First-principles data

compound & space group & case & functional & lowest zone-center optical phonon frequency (negative if imaginary) [1/cm] \\
\hline
nitrogen dioxide & P-1 & at p = 4 GPa & r2SCAN+D3(BJ) & 119.4 \\
ordered In0.2Ga0.6Al0.2N & R3m & - & DFT-r2SCAN & 69.00 \\
LiRhTe2 & R-3m & - & PET-MAD-S 1.6 (machine-learned potential) & 101.2 \\
BaP3 & C2/m & - & DFT-PBEsol & 64.65 \\